{"compound": "Si dangling bond (backed by two Si and one O) with added CH3 near the interface of HfO2/SiO2 on Si(001)", "system": "0.6 Å beneath the top (001) surface of Si in contact with SiO2, interface 1", "method": "HSE06", "remark": "one site in one model; the site was built around H, so may be tight; a lower structure may be missing; not checked against measurements", "passivation reaction energy (negative if exothermic) exchanging atoms with graphite and H2 molecules (Fermi level at mid-gap of Si) [eV]": -1.63, "E(products) − E(reactants) for passivation by CH4 yielding 1/2 H2, with ε_F at silicon midgap [eV]": -0.26}